Calculated properties

| Compound | Symmetry | Case | Method | Remark | Substitution energy [eV] |
|---|---|---|---|---|---|
| VCa$_3$CAs$_2$ | P$\bar{6}$m2 | Sb$_{\mathrm{V}}$ center, 1/4 substitution | DFT-PBE | doubtful: it includes the strain energy of another functional's geometry | -1.12 |
| ordered Mg$_{0.4}$Zn$_{0.6}$O | R3m | F$_{\mathrm{O}}$ center (site 4 of 5), 1/15 substitution | SevenNet-0 (machine-learned potential) | - | 0.12 |